{"compound": "a single Cr adatom at a B step (with a triangular microfacet) of Pt(111)", "method": "transition-state theory on r2SCAN+rVV10 with PBEsol's prefactor", "remark": "this method missed its lab check on barriers; the slab's magnetism may be an artefact; only a scale, as the barrier is under 3 kT", "rate per path of hopping on the terrace (400 °C) [s⁻¹]": 1.7e+11}
{"compound": "rutile GeO2", "space_group": "P42/mnm", "system": "N on O's site, net spin 1 μB at charge 0 and 0 μB at charge -1", "method": "HISS + one-dimensional multiphonon theory with HSE06 coupling", "remark": "other routes probably dominate; depends on where the coupling is taken; such values missed their lab check badly, and real capture can be far faster", "direct multiphonon capture cross-section at 300 K (electron capture at charge 0) [cm²]": 8.3e-19}